Computed values

At the HSE06 level, Ge on the N site (GeN) in wurtzite AlN (ground-state configuration in each charge state) (remark: not checked against measurements) shows a (-1/0) charge transition level above the VBM of 2.93 eV, a pressure dependence of the (0/-1) level above E_V, d(E_T − E_V)/dP of 10 meV/GPa and a ∂(E_CBM − ε(0/-1))/∂P of 34 meV/GPa.
At the r2SCAN+rVV10 level, a single W adatom on Cu(100) with Si in a quarter of its top layer (remark: functionals disagree on its spin; the added element's arrangement is assumed) shows a nearest-neighbour distance to Cu at the saddle point for the most facile hop of 2.43 angstrom, a h_TS of the easiest hop (zero at the clean surface's outermost atom) of 1.89 angstrom, a Bader charge at the transition state of the lowest-barrier hop of 0.26 e and a magnitude of the Hirshfeld atomic spin population N↑ − N↓ of the adatom at the easiest hop's saddle point of 4.02 μB.
At the TASK on r2SCAN+rVV10 geometries level, a shorted capacitor of polar (Pca21) Hf0.5Zr0.5O2 (001) on Ti-ended TiN(111) and under W(110) (8 cation planes thick, ordered alloy, rock-salt TiN and bcc W strained to fit the film, abrupt single-domain model, polarization counted from cubic fluorite, at the top electrode) (remark: the same calculation in r2SCAN+rVV10 missed its lab check; includes any change in the interface's bonding) shows an n-type SBH difference between polarization states (away from minus toward the electrode) of -0.62 eV.
At the PBE0-D3(BJ)/SMD//B3LYP-D4 level, the oxidation of the Si–Si bond in the silicon cluster model SiH2(OH)–SiH2F by aqueous peracetic acid (reactants plus 3 explicit H2O, etchant conc. 1 M, multistep oxidative route) (remark: this method missed its lab check) shows a maximum Gibbs energy rise from the reactants or any minimum to a later transition state at 25 °C of 51.6 kJ/mol and a log10 of the Eyring rate constant per bond (s⁻¹) at 25 °C and 1 M etchant of 3.7.
According to r2SCAN+rVV10 with PBEsol's Born charges and ε∞, perovskite-phase BaZrO3 ((001) film at +3% biaxial strain, space group Ima2, pseudocubic axes a ≤ b, single domain at 0 K and fixed strain) (remark: not checked against measurements; functionals disagree on how polar it is; the cell is polar, so this may be a frozen ferroelectric's response; its symmetry isn't settled) has a directionally averaged static relative permittivity ε_r of 412, an out-of-plane static κ of 37.2, a static dielectric constant ε_0 in the a direction of 600, a static ε_r along b of 600 and a c-axis static dielectric constant of 37.2.
At the transition-state theory on optB88-vdW//r2SCAN+rVV10 level, NH3 adsorbed on a full inhibitor layer of (dimethylamino)trimethylsilane (bound by SiMe3(NMe2) + H* → SiC3H9* + C2H7N; 0.7 per nm²) on methylated amorphous SiO2 (a model of SiOCH), with 2.8 Si-CH3 and 1.4 OH per nm² (1.45 nm² cell, gas at 10 Pa) (remark: r2SCAN+rVV10 missed its lab check on layers' densities and losses; one patch of a glass that a learned potential made; the slab may have a lower form) shows a log10(equilibrium coverage) of the molecularly adsorbed species at 250 °C, as a fraction of sites and with reactions neglected of -6.2.
According to rev-vdW-DF2//r2SCAN+rVV10, the removal of one surface atom as RuOF4(g) on Ru(0001)-(2×2)-O (0.25 ML, hcp sites) after adsorption of 15.9 F/nm² (surface area of 1.01 nm² per cell) (remark: not checked against measurements; a rebuilt layer, which a real surface needn't reach; an upper bound) has a ΔE_rem (minimum over sites found, any ligands supplied by the surface) of 2.37 eV.
According to PBEsol ΔSCF on r2SCAN+rVV10 geometries, a surface Ru atom (bonded to H, 6 Al and 4 Ru, and to C of the adsorbate; 0.1 Å above the adsorbate-free surface's top heavy atom; one of 2 alike) beside reacted GaEt3 (split into C2H5Ga (on Al and Ru) and 2 × C2H5 (on Ru)) on clean (110)-oriented RuAl surface (surface concentration Γ = 1.00 nm⁻²) (remark: its lab check passed, but had no case like this; other products may be lower) has a Ru 3d5/2 core-level shift with respect to the substrate line of 0.07 eV.
At the HSE06 on r2SCAN geometries level, an H atom (neighbours Zn at 1.63 Å (which has 3 O), Zn at 1.67 Å (3 O); nearest O at 2.60 and 2.72 Å) at interstitial H (charge -1; as H on metal; nearest metals Zn at 1.6 Å, Zn at 1.7 Å, Ga at 3.1 Å, In at 3.3 Å and In at 3.3 Å) in amorphous phase of In-Ga-Zn-O with 3:1:2 cation stoichiometry (remark: such values missed their lab check, which had only other elements; a learned potential made the glass; usually not the lowest form at this charge) shows a ²H C_Q of 0.064 MHz and a η_Q of 0.54.
According to DD-r2SCAN, an indium–oxygen divacancy (VIn–VO) in InGaZnO4 (indium gallium zinc oxide) (No. 10) (no cation disorder, lowest-energy defect geometry at each charge) (remark: not checked against measurements) has a defect relaxation volume for q = 0 of 3.8 Å^3.
According to r2SCAN+rVV10, Sc adatom on a free-standing 1T-PtSe2 monolayer containing a single top-layer Se vacancy (adsorbed from below) has an electrons lost by Sc according to Bader charge analysis of 1.69 e, a Hirshfeld-partitioned spin magnetization on Sc of 0.07 μB, a total magnetisation of 1 μB, a r_min(Sc–Se) of 2.49 angstrom and a r_min(Sc–Pt) of 2.57 angstrom.
At the r2SCAN+rVV10 level, Pca2₁ Hf0.5Zr0.5O2 with 12.5% Y on cation sites, compensated by vacancies on 3.12% of O sites (0 GPa, Hf14Zr14Y4O62 quasirandom supercell, single configuration, single domain, 1-axis on the long axis, 3-axis on the polarization vector as defined from cubic fluorite) (remark: not checked against measurements) shows a piezoelectric charge constant d31 of 2.7 pm/V, a piezoelectric charge constant d32 of -3.6 pm/V, a piezoelectric charge constant d15 of 4.0 pm/V and a piezoelectric charge constant d24 of 10.3 pm/V.